Compound	Symmetry	Case	Theory	Remark	Result
amorphous 2:1:1 indium-gallium-zinc oxide	-	O atom (neighbours Ga at 1.82 Å (which has 4 O), Zn at 2.08 Å (4 O), Zn at 2.09 Å (4 O), In at 2.26 Å (4 O); 2.1 Å from the defect) at an O vacancy (charge 0; the missing O was bonded to 1 In and 2 Ga; nearest metals In at 1.6 Å, Ga at 1.7 Å, Ga at 2.2 Å, Zn at 3.4 Å and Zn at 3.5 Å)	r²SCAN with a full core hole	such values missed their lab check; a learned potential made the glass	shift of the onset of the O K-edge absorption (relative to the same atom without the defect) -0.42 eV; shift of the centroid of the O K-edge absorption (relative to the same atom without the defect) -0.05 eV
normal-density amorphous SiO2 generated by bond switching	-	reaction Si-O + H2 → Si-H + H-O of one molecule with one Si-O bond, one bond selected for low E_TS, r = 1.62 Å, CN(attacked Si) = 4 O, CN(leaving O) = 2 Si, θ(Si–O–Si) = 122°	transition-state theory on r²SCAN+rVV10	not checked against measurements; the glass is a bond-switching model; may be several orders of magnitude too high; the attacked bond doesn't fully break; no tunnelling or back reaction	log10 of the rate constant in s⁻¹ (once the molecule is beside the bond, 25 °C) -22.0; log10 of the rate per bond in s⁻¹ (in equilibrium with the gas at 1 bar, 25 °C) -25.6
wet-etch step cleaving the Ge-H bond of Ge(SiH3)3-H (SiGe cluster model) with HF2⁻ and NH4⁺ in water	-	direct mechanism with no adduct intermediate, 3 additional explicit waters, preformed etchant complex at 1 mol/L	ωB97M-V/C-PCM//B3LYP-D4	this method missed its lab check; ωB97M-V's barriers for Ge and SiGe are far above those from measured etch rates	Gibbs energy barrier at 25 °C (largest rise from the reactants or any minimum reached first) 143.8 kJ/mol; log10 of the Eyring rate per bond in s⁻¹ (25 °C, 1 mol/L of preassociated etchant) -12.4
Al3Ru2	I4/mmm, No. 139	Rh diffusion by exchange with a vacancy, occupying the Ru lattice site, associated with a missing Ru atom	DFT-r2SCAN	-	Bader charge of Rh (in the lowest state) -2.89 e; magnetic moment of Rh (in the lowest state) 0 μB; relaxation volume (in the lowest state) -1.6 Å³; shortest Rh-Al distance (in the lowest state) 2.50 Å; shortest Rh-Ru distance (in the lowest state) 2.99 Å